DFT results

HSE06 run on NaInGe₂O₆ (C2/c), neutral O-site vacancy (3-fold site), 40-atom cell finished: computed widest gap near the Fermi level = 3.503 eV, computed gap between filled and empty levels = 3.503 eV
LDA run on Mn-Co-Al compound Mn₃CoAl₄ (P4/mmm) finished: density of states within about 0.4 eV of the Fermi level = 0.554 states/eV per atom, spin polarisation near the Fermi level = -34.79 %, largest spin moment on one atom = 2.698 μB
PET-OMAD-S (machine-learned potential) run on calcium gold antimonide Ca₄Au₃Sb (I4/mmm), neutral Au-site vacancy (14-fold site), 32-atom cell, from the pure elements finished: formation energy = 0.87 eV
r²SCAN+SOC run on pentaniobium trisilicide (P6₃/mcm), vanadium at the Si position, 1 in 12 (remark: doubtful: it includes the strain energy of another functional's geometry) finished: substitution energy = 2.36 eV